Computed values

According to r2SCAN, Sc2AlInO6 in P21/c (remark: doubtful: the cell and its end members may not have kept one structure) has an energy of mixing from ScAlO3 and ScInO3 in the Pnma structure of 21.64 meV/atom.